Simulation summary

PET-OMat-S (machine-learned potential) run on Ge3Si (space group P-4m2), -1% uniaxial strain along [001] finished: lowest optical phonon at the zone centre (negative if imaginary) = 87.02 cm⁻¹
PET-MAD-S 1.6 (machine-learned potential) run on LaGaAl2Sb4 (space group Cm) finished: lowest optical phonon at the zone centre (negative if imaginary) = 41.04 cm⁻¹
DFT-LDA run on rock-salt zirconium nitride (space group #225), biaxially strained by +1.5% in the (001) plane finished: lowest optical phonon at the zone centre (negative if imaginary) = 472.3 cm⁻¹
GGA-PBEsol run on Mg2C (space group Fm-3m) finished: lowest optical phonon at the zone centre (negative if imaginary) = 374.1 cm⁻¹, mean electronic relative permittivity = 8.861, long-wavelength refractive index (mean over directions) = 2.977, birefringence (extraordinary less ordinary index) = 0.000
GGA-PBEsol run on RbCd4P3 (space group R-3m), on the lattice of KCd4P3 finished: lowest optical phonon at the zone centre (negative if imaginary) = 39.92 cm⁻¹
r2SCAN meta-GGA run on nickel monosilicide (NiSi) (space group #59) finished: lowest optical phonon at the zone centre (negative if imaginary) = 181.9 cm⁻¹
PET-OMat-S (machine-learned potential) run on BaMnO₂ (space group #166) finished: lowest optical phonon at the zone centre (negative if imaginary) = 63.22 cm⁻¹
GGA-PBE run on Mg2PCl (space group R3m), +2.4% biaxial strain in the (0001) plane finished: lowest optical phonon at the zone centre (negative if imaginary) = 74.49 cm⁻¹
PET-OMAD-S+D3(BJ) (machine-learned potential) run on In₂GaSb₂As (space group #44) finished: lowest optical phonon at the zone centre (negative if imaginary) = 36.15 cm⁻¹
GGA-PBEsol run on delta′-LiAl₃ (space group #221) finished: lowest optical phonon at the zone centre (negative if imaginary) = 213.7 cm⁻¹
GGA-PBEsol run on C15 ZrMo₂, +1.6% (001) biaxial strain, out-of-plane dimension fixed finished: lowest optical phonon at the zone centre (negative if imaginary) = 160.4 cm⁻¹
PET-OMat-S (machine-learned potential) run on Ga₂Pb (space group #227) finished: lowest optical phonon at the zone centre (negative if imaginary) = 29.20 cm⁻¹
rigid-ion Morse (force field) run on cobalt blue (CoAl₂O₄) finished: lowest optical phonon at the zone centre (negative if imaginary) = 192.9 cm⁻¹
PET-OMat-S (machine-learned potential) run on Ga₄B₃Sb₇ (space group #160) finished: lowest optical phonon at the zone centre (negative if imaginary) = 26.16 cm⁻¹
GGA-PBE run on hafnium silicate (HfSiO₄) (space group #216) finished: lowest optical phonon at the zone centre (negative if imaginary) = 44.74 cm⁻¹
SevenNet-l3i5 (machine-learned potential) run on Ba₃Zr₂SnO₉ (space group #65) finished: lowest optical phonon at the zone centre (negative if imaginary) = 75.64 cm⁻¹